DFT results

polar orthorhombic (Pca21) HfO2 with Si on 6.25% of the cation sites, clamped to the polar phase's (111) plane at +2% biaxial strain, in its own lowest orientation, one quasi-random Hf30Si2O64 cell
functional: PBEsol
remark: not checked against measurements; the best-oriented polar phase is strongly distorted
short lattice constant of the pseudocubic cell: 5.023 Å
intermediate axis length of the pseudocubic unit cell: 5.036 Å
long-axis lattice parameter of the pseudocubic cell: 5.309 Å

dimerized Si(100)-(2×1) with one terminal Si-H bond per dimer atom, etch step (*Si)2(*SiH)Si(CH3) + HF(g) → (*Si)2SiF(CH3) + *SiH2 (HF breaking the Si-Si dimer bond), cell area 1.18 nm²
functional: transition-state theory on rev-vdW-DF2//r²SCAN+rVV10
remark: r2SCAN+rVV10 missed its lab check on barriers
common logarithm of the rate in s⁻¹ per empty site for crossing the barrier from the gas at 1 Torr and 25 °C: -17.2
common logarithm of the rate in s⁻¹ per empty site for crossing the barrier from the gas at 1 Torr and 250 °C: -8.6
common logarithm of the rate in s⁻¹ per empty site for crossing the barrier from the gas at 1 Torr and 600 °C: -3.8
log10 of the rate constant in s⁻¹ for reaction from the adsorbed state at 25 °C: -10.6

a-InGaZnO (In:Ga:Zn = 10:1:1), O atom (bonded to 2 In and 1 Ga; 3.00 Å from the defect) at an O vacancy (charge +2; the missing O was bonded to 3 In; nearest metals In at 1.9 Å, In at 2.2 Å, In at 2.6 Å, In at 3.5 Å and In at 3.7 Å)
functional: r²SCAN
remark: such values missed their lab check; a learned potential made the glass; the structure isn't a minimum in HSE06; includes a lasting rearrangement of the glass
nuclear quadrupole coupling constant C_Q of ¹⁷O: 5.99 MHz
quadrupolar asymmetry: 0.46

bare TiN(100) versus amorphous Si3N4 with 4.3 NH2 and 4.3 NH per nm², initial uptake of bis(cyclopentadienyl)ruthenium after the inhibitor pyridine (100 Pa; a layer with a one-molecule gap in each cell wherever it stays), precursor at 10 Pa
functional: transition-state theory on r²SCAN+rVV10 (no better than guessing on published processes)
remark: this method missed its lab check on sticking probabilities; first steps on ideal surfaces, not a film's selectivity; one patch of a glass that a learned potential made; the limits are for a further step that takes 1 s or no time; the slab has a lower form; this approach missed its lab check on selectivity; uptake on TiN(100) is rough
lower limit of log10(uptake rate on TiN(100) / uptake rate on Si3N4) at 150 °C: -5.5
lower limit of log10(uptake rate on TiN(100) / uptake rate on Si3N4) at 250 °C: -6.7
lower limit of log10(uptake rate on TiN(100) / uptake rate on Si3N4) at 350 °C: -6.5
upper limit of lg(R_TiN(100)/R_Si3N4) at T = 150 °C: 4.7
upper limit of lg(R_TiN(100)/R_Si3N4) at T = 250 °C: 4.0
upper limit of lg(R_TiN(100)/R_Si3N4) at T = 350 °C: 3.5

β-Si3N4(0001) with 6.0 OH and 6.0 NH per nm², carrying the product of Mo(CO)6 → Mo(CO)5* + CO, reaction Mo(CO)5* + H2 → Mo(CO)5(H2) (which leaves the surface), 1.50 nm² cell
functional: r²SCAN+rVV10
remark: the saddle may be that of another motion; the slab has a lower form
Mo–H separation at the saddle point for the bond that forms: 3.15 Å
d_TS(Mo–O) of the bond cleaved in the reaction: 3.47 Å
lower bound for the imaginary normal-mode frequency of the first-order saddle point: 124 1/cm
zero-point correction to the TS energy referenced to the separated reactants: 0.05 eV

amorphous In-Ga-Zn oxide (In:Ga:Zn = 4:1:1), O atom (bonded to 2 In and 2 Zn at 2.04 to 2.26 Å), defect-free, quenched sample 3
functional: LAK on r²SCAN geometries
remark: such values missed their lab check; a learned potential made the glass
nuclear quadrupole coupling constant C_Q of ¹⁷O: -2.15 MHz

H/Si0.5Ge0.5(100)-(2×1) with 1 H on every dimer atom, reaction Si-H* + ZrCl4 → Si-ZrCl3* + HCl (ligand exchange on a hydrogen-ended surface), 1.22 nm² supercell
functional: transition-state theory on ωB97M-V//r²SCAN+rVV10 with a CCSD(T) cluster correction
remark: not checked against measurements; one random arrangement of the alloy; the products lie above the transition state
lg(r/s⁻¹) per free surface site, gas → TS, 1 Torr, 100 °C: -13.8
lg(r/s⁻¹) per free surface site, gas → TS, 1 Torr, 200 °C: -10.5
lg(r/s⁻¹) per free surface site, gas → TS, 1 Torr, 300 °C: -8.2
lg(r/s⁻¹) per free surface site, gas → TS, 1 Torr, 400 °C: -6.7
log10 of the rate constant in s⁻¹ from the adsorbed state at 100 °C: -9.9
log10 of the rate constant in s⁻¹ from the adsorbed state at 200 °C: -5.0

AlH2Cl* → AlH2* + Cl* on Al/Co-terminated CoAl(110)
functional: rev-vdW-DF2
Al-Cl bond length in the transition state (breaking bond): 2.54 Å
modulus of the imaginary harmonic frequency of the transition structure on a rigid slab: 72 1/cm
net Bader charge of the adsorbate at the transition state: 0.02 e
zero-point energy correction to the forward activation energy: 0.02 eV

surface reaction CCHCHCHC(C)CHC_ads → CCHC(C)CHCCHC_ads + H_ads on single-crystal Ru(10-11)
functional: r²SCAN+rVV10//rev-vdW-DF2
remark: not checked against measurements
energy of reaction with all species adsorbed separately: -0.49 eV

SiO2 (nitrided) on SiC (4H polytype, polar planes), C atom (bonded to 1 H at 1.11 Å and 3 Si at 1.90 to 1.97 Å; bonded to the added H; 3.8 Å into the 4H-SiC from the interface at the Si face (0001) of 4H-SiC) at interstitial H (charge +1; 4.5 Å into the 4H-SiC from the interface at the Si face (0001) of 4H-SiC) in a stack
functional: HSE06
remark: one small model of the interface
ground-state intrinsic atomic orbital charge q_IAO of C: -0.97 e

displacement of 2 H2O from [Pt(H2O)4]²⁺(aq) by C2H7NO(aq) to form [Pt(C2H7NO)(H2O)2]²⁺(aq), ligand, in any protonation state: ethanolamine
functional: PBE0-D3(BJ)/SMD//B3LYP-D4 with no outer waters
remark: the same calculation in ωB97M-V/SMD missed its lab check; the method's mean absolute error on like measurements is 8.8 log units
common logarithm of the equilibrium binding constant at 25 °C: 19.7

bare (111)-oriented aluminum surface, surface Al atom (bonded to 8 Al, and to F of the adsorbate; 0.2 Å above the adsorbate-free surface's top heavy atom; one of 2 alike) beside the adsorbed product of the step MoF6 → MoF5* + F*, adsorbate coverage of 0.91 per nm²
functional: r²SCAN ΔSCF on r²SCAN+rVV10 geometries
remark: its lab check passed, but had no case like this; the product may have lower forms
aluminum 2p3/2 electron binding energy below the Fermi level after calibration against a single experimental peak: 73.18 eV
Al 2p3/2 BE shift from the substrate signal: 0.53 eV
Al 2p3/2 BE shift from the substrate line (initial-state part only): 0.42 eV
final-state relaxation term in BE(Al 2p3/2) − BE(substrate Al 2p3/2): 0.11 eV

the first transition state in the aqueous cleavage of the Si-N bond of SiF3-NHSiH3 (a cluster model of silicon nitride) by water, 3 further explicit waters, in pure water, associative path; at this point: Si-O forms
functional: ωB97M-V/SMD//B3LYP-D4
Si-N Wiberg bond order (bond to the leaving group): 0.85
intrinsic atomic orbital (IAO) charge on the Si center: 2.04 e
IAO partial charge of the leaving nitrogen atom: -1.20 e
Wiberg bond order (WBO) of the forming silicon–oxygen bond: 0.12

MoO2F2 adsorbed on Mo(111)
functional: rev-vdW-DF2
remark: this method missed its lab check
adsorption energy (negative values indicate binding): -5.49 eV
formation energy relative to Mo(s), HF(g), H2O(g) and H2(g): -5.92 eV

baddeleyite (ZrO2), S-for-O substitution, lowest-energy structure taken separately for each charge
functional: HSE06
remark: not checked against measurements
P_min (q = 0), lowest principal value of the elastic dipole tensor P_ij (P > 0 for expansion): -3.8 eV
intermediate principal elastic dipole component, charge 0 (sign convention: positive = expansive): 6.9 eV
largest principal value of the elastic dipole tensor in charge state 0 (positive for lattice expansion): 22.8 eV

clean (100)-oriented TiN surface, intact adsorbed ZrCl4, adsorbate coverage of 0.86 per nm²
functional: r²SCAN on r²SCAN+rVV10 geometries
work function of the adsorbate-covered surface: 3.70 eV

zinc-blende GaP (F-43m), Cu on Ga's site, in its lowest form at each charge
functional: HSE06
remark: not checked against measurements
charge-state transition level (-1/-2) referenced to the VBM: 0.81 eV
pressure coefficient of ε(-1/-2) − E_V: 1 meV/GPa
pressure coefficient of the depth of the (-1/-2) charge transition level below the conduction band edge: -21 meV/GPa

α-cristobalite SiO2(101) surface with 4.9 single silanol groups per nm², C atom (in a molecule with no bond to the surface; bonded to 3 H and O) of intact adsorbed MeOH, adsorbate coverage of 0.61 per nm²
functional: r²SCAN on r²SCAN+rVV10 geometries
initial-state Bader charge of C (no core hole): 0.48 e
QTAIM charge of C in the presence of the core hole, including the hole's charge: -0.59 e
Bader electron gain ΔN of the adsorbate in response to core ionization (overestimates the transferred charge): 0.07

a-InGaZnO (In:Ga:Zn = 2:1:1), In atom (bonded to 5 O at 2.01 to 2.27 Å), undefected host, quenched structure no. 5
functional: LAK on r²SCAN geometries
remark: such values missed their lab check, which had only other elements; a learned potential made the glass
¹¹⁵In NMR quadrupolar coupling parameter C_Q: -306 MHz

[TeF6(OH)]⁻ dissolved in water, pentagonal bipyramidal, S = 0
functional: B3LYP-D4/C-PCM with no outer waters
O-H bond distance (most positive H): 0.979 Å
zero-point energy correction: 67.8 kJ/mol
coordination number of Te: 7

hybrid organosilica glass (SiCOH) with CH2 substituted for one in four bridging oxygens (simulation cell Si32C16O48H32), one Ne atom, at the minimum-energy site of one simulation cell, centre 2.75 Å from the closest atom of the guest-free glass, closest contact Ne···H = 2.76 Å
functional: r²SCAN on r²SCAN+rVV10 geometries
remark: not checked against measurements; the glass is a bond-switching model
energy of solution from the gas phase (negative if energetically favourable): -0.06 eV

dissociation of [P(OH)4]⁺ into [PO(OH)3] and H⁺ in aqueous solution
functional: ωB97M-V/C-PCM//B3LYP-D4 with no outer waters and a literature proton hydration energy
remark: the same calculation in ωB97M-V/SMD missed its lab check
pKa value at 25 °C: -13.7

an extra Sr atom in hydrogenated amorphous silicon nitride (SiN:H) with 20% H, Fermi level at mid-gap
functional: DD-PBE0 on r²SCAN geometries
remark: not checked against measurements; the glass is a bond-switching model; no lower charge was tried; the guest binds to a flaw of the glass in some cells
lowest-energy charge state: 0.00 e

substitutional F at the O site in a-InGaZnO with In:Ga:Zn = 3:1:1, oxygen position formerly bound to one gallium (2.00 Å) and three indium atoms (2.19, 2.32, 2.34 Å)
functional: HSE06 (relaxed in HSE06)
remark: a learned potential made the glass; not checked against measurements; one site in one model
reaction energy E_r for occupying the vacant O site from ½F2 (charge state going from 0 to +1, electron chemical potential at the CBM, negative if downhill): -5.38 eV
reaction energy E_r for occupying the vacant O site from ½F2 (charge state going from +2 to +1, electron chemical potential at the CBM, negative if downhill): -4.73 eV

aqueous InCl2(H2O)-AsH2 + HF reaction (In–As cleavage, InAs cluster model), 3 added explicit waters, c(etchant) = 1 mol/L, via initial addition of the new group to the metal
functional: r²SCAN-D4/SMD//B3LYP-D4
remark: this method missed its lab check; includes the metal's uptake of water; the metal may hold too few waters
free energy of the pre-reaction complex with respect to the isolated reactants at 25 °C: 10.2 kJ/mol
Gibbs energy of activation for TS1 measured from the separated reactants (In-F formation and H transfer, 25 °C): 21.0 kJ/mol
G_rel of the 1st intermediate (intact bond, new metal-bound group other than H2O, T = 25 °C, referenced to separated reactants): 7.9 kJ/mol
ΔG of TS2 vs. separated reactants (H transfer, 25 °C): 55.7 kJ/mol
ΔG(separated reactants → Int2) at 25 °C, with the bond still intact and a new ligand other than water on the metal: 15.6 kJ/mol
product-complex free energy at 25 °C, referenced to the free reactants: 24.0 kJ/mol

gas-phase reaction Ta(nPr)Cl4 → TaHCl4 + propene
functional: transition-state theory on ωB97M-V//PBE0-D3(BJ)
remark: not checked against measurements; the saddle lies below the separated products
log10(k∞/s⁻¹) at 200 °C: 3.1
log10(k∞/s⁻¹) at 300 °C: 4.9
log10(k∞/s⁻¹) at 400 °C: 6.2

GaN, H at an interstitial site next to a vacant N site, charge +1, spin 1/2, about Cs symmetry, nucleus: N with 4 Ga at 1.90 to 1.96 Å, 3.89 Å from the atom with the most spin, mean of 2 alike
functional: r²SCAN on HSE06 geometries
remark: this charge is never the stable one; in a test radical the isotropic part was over 25% off the all-electron value
isotropic hyperfine parameter A_iso of ¹⁴N: 3.93 MHz
¹⁴N anisotropic hyperfine constant b (A∥ = a + 2b): 0.37 MHz

dissociation of RuClBr2 into RuClBr and Br in the gas phase
functional: PBE0-D3(BJ)//ωB97X-D3(BJ)
remark: not checked against measurements
BDE(0 K): 2.02 eV

dissociation step *CHCC → *CHC + *C on the (111) facet of Al3Sc terminated by both Al and Sc
functional: harmonic transition-state theory on optB88-vdW//rev-vdW-DF2
remark: the same calculation in rev-vdW-DF2 missed its lab check on barriers; a much lower path may exist
log10(k_1/s⁻¹), forward step, T = 200 °C: 0.5
log10(k_1/s⁻¹), forward step, T = 300 °C: 2.6
log10(k_1/s⁻¹), forward step, T = 400 °C: 4.2

α-Al2O3(0001) after fluorination, with 15.3 F atoms/nm² in bridge sites, surface Al atom (bonded to 2 F and 3 O, and to Si of the adsorbate; 0.7 Å below the adsorbate-free surface's top heavy atom) beside reacted SiH2 (turned into FH2Si (with F from the slab, on Al)), adsorbate coverage of 0.73 per nm²
functional: r²SCAN ΔSCF on r²SCAN+rVV10 geometries
remark: its lab check passed, but had no case like this; its calibration, in a metal, may not carry over; other products may be lower
Al 2p3/2 XPS binding energy referred to the vacuum level of the surface before adsorption and calibrated to a single measured peak: 80.96 eV

HfO2, recoiling O atom, monoclinic baddeleyite structure, axes a < b < c, β = 99°, bonded to 4 Hf, 192-atom cell at 0 K, kicked along [-1 0.34 0.28], 20° from pointing at a bonded neighbour, on a line that passes 0.7 Å from the Hf atom 2.0 Å ahead
functional: r²SCAN molecular dynamics
remark: not checked against measurements
E_stored (relaxed defects, E_PKA = 29.7 eV): 4.91 eV

LaPd (Cmcm), orientation-averaged, single crystal, diffuse surface scattering (p = 0)
functional: RPBE + a Boltzmann size-effect model
remark: not checked against measurements; its bulk resistivity comes from a calculation that missed its lab check
electrical resistivity as a 5 nm thin film at 295 K: 34.9 micro-ohm cm
electrical resistivity as a 10 nm thin film at 295 K: 27.9 micro-ohm cm
electrical resistivity as a 20 nm thin film at 295 K: 24.3 micro-ohm cm
electrical resistivity as a 50 nm thin film at 295 K: 22.3 micro-ohm cm